| Crystal | Symmetry | System | Theory | Mean nearest-neighbour (NN) spacing [angstrom] | Film thickness t from the outermost nuclear positions [angstrom] | Shortest interatomic distance [angstrom] |
|---|---|---|---|---|---|---|
| CdAs | Pbca | (010) surface, 11.7 Å film | GGA-PBEsol | 2.547 | 9.472 | 2.456 |